Calculated properties

intermetallic CoPtAl2 (space group P2_1) by PBEsol+SOC (remark: doubtful: it includes the strain energy of another functional's geometry) -> ΔE_mix vs. P213 PtAl and P213 CoAl 22.70 meV/atom